First-principles data

tetragonal BaSrTa$_{2}$N$_{2}$O$_{4}$ (I4mm, No. 107) by DFT (PBEsol) (remark: doubtful: the cell and its end members may not have kept one structure) -> mixing enthalpy with respect to P4mm SrTaNO$_{2}$ and P4mm BaTaNO$_{2}$ 4.364 meV/atom